PBEsol+DMFT predicts that RhSn2 (space group I4/mcm) has a largest lasting moment of a d shell in the paramagnet of 0.063 μB, a largest instantaneous moment of a d shell of 1.154 μB and a mass enhancement of the quasiparticles of 1.061.